First-principles data

Compound; System; Method; Remark; Standard Gibbs energy change (ΔG°, 25 °C) [kJ/mol]
the aqueous conversion of [MoO(HPO4)(H2O)4] (distorted octahedral, singlet, ligand bound by 1 phosphoryl O, protonated at phosphoryl O) to [Mo(H2PO4)(OH)3(H2O)2] (octahedral, triplet, ligand bound by 1 phosphoryl O, protonated at phosphoryl O ×2); "balanced by liquid water; ligand, in any protonation state: phosphate"; PBE0-D3(BJ)/SMD//B3LYP-D4 with no outer waters; not checked against measurements; -26.2
aqueous conversion of [Au(C10H13N2O8)(OH)]³⁻ (linear, singlet, ligand bound by 1 carboxyl O, protonated at amine N) to [Au(C10H12N2O8)]³⁻ (linear, singlet, ligand bound by 2 carboxyl O); "balanced by liquid water; ligand, in any protonation state: ethylenediaminetetraacetate"; LC-ωPBE-D3(BJ)/SMD//B3LYP-D4 with no outer waters; not checked against measurements; 1.2